DFT results

3C-silicon carbide (space group F-43m), Pt at an interstitial site (Ptᵢ), q = +2, defect density 1×10²⁰ cm⁻³, without phonon-carrier scattering by HSE06 (partly with r2SCAN force constants) + T-matrix and Boltzmann transport (remark: the same calculation in r2SCAN missed its lab check on dopants that give free carriers; the defect's scattering is probably a little low; may not be converged in the phonon mesh; from a small supercell, whose images affect the defect strongly) -> phonon thermal conductivity at 200 K 150 W/m-K, phonon thermal conductivity at 400 K 115 W/m-K, phonon thermal conductivity at 600 K 92.4 W/m-K
α-Al2O3 (space group R-3c), interstitial Cu, charge +2, 1 unpaired electron, no free-carrier scattering, 1e20 defects/cm³, averaged over directions by r2SCAN + T-matrix and Boltzmann transport (remark: this method missed its lab check on dopants that give free carriers; the defect's scattering is probably a little low; leaves out scattering by the defect's spin or reorientation) -> phonon thermal conductivity at 200 K 34.0 W/m-K, phonon thermal conductivity at 400 K 18.6 W/m-K, phonon thermal conductivity at 600 K 13.4 W/m-K